Calculated properties

Sc₂Ge₂S₅ in No. 164 by LDA => energy of formation -1.27 eV per atom
Sc₆Se₃TeS₅, isolated sheet by PBEsol => mean distance to the nearest neighbour 2.575 Å, height between the outermost atoms 6.398 Å, lattice constant a 6.487 Å, mean distance from Te to its 3 nearest neighbours 2.797 Å, mean distance from S to its 3 nearest neighbours 2.605 Å
Sc3AlInN5 in Cm by r²SCAN => volume 11.1 Å³ per atom
ordered Ga₀.₂₅Al₀.₇₅N(11-20) surface in No. 156, 4.7 Å film by PBEsol (remark: doubtful: it includes the strain energy of another functional's geometry) => surface energy 2.34 J/m²
Ti₂CN in No. 166, neutral point defect V_Ti (next to 3 C and 3 N), 32-atom cell, from the pure elements by PBE => defect formation energy 5.79 eV
FeCo₂(001) surface in No. 139, 5.3 Å film by PET-OMat-S (machine-learned potential) => surface energy 2.69 J/m²
ordered AlP₀.₄As₀.₆ in No. 160 by PBE => lattice constant a 3.987 Å, lattice constant c 48.84 Å, density 3.124 g/cm³, mean distance to the nearest neighbour 2.425 Å, shortest distance between two atoms 2.387 Å
TiNbRu₄Al₂(10-10) surface in No. 166, 5.0 Å film by PBE => density of states within about 0.2 eV of the Fermi level 0.793 states/eV per atom
VTaTe₄ in No. 10, isolated sheet, 2 layers by PBE+D3(BJ) => mean distance to the nearest neighbour 2.720 Å, height between the outermost atoms 10.16 Å, mean spacing of the layers 6.558 Å
ordered GaSe₀.₅S₀.₅ in No. 160, isolated sheet, 2 layers by HSE06@PBE => computed smallest direct gap 2.551 eV
Ge₂Sb₂Te₅ (GST225) in No. 8, (010)-oriented surface, 12.0 Å film by optB88-vdW (remark: doubtful: it includes the strain energy of another functional's geometry) => surface energy 0.29 J/m²
δ-tungsten mononitride(11-20) surface in No. 187, 5.7 Å film by PBE (remark: doubtful: it includes the strain energy of another functional's geometry) => surface energy 1.76 J/m²
Hg₂Zn₄Se₅Te in No. 156 by SevenNet-0+D3(BJ) (machine-learned potential) => elastic constant C44 9.96 GPa, Poisson's ratio (Hill average) 0.400
In₅GaN₆ in No. 157 by PBE (remark: doubtful: it includes the strain energy of another functional's geometry) => energy of formation 0.04 eV per atom
Hg2MgS2Se in I-4m2, (100) surface, 4.2 Å film by PW91 => electron affinity 4.11 eV
SrPbZrTiO₆ in No. 6 by PBEsol (remark: doubtful) => mean electron mass 0.93 electron masses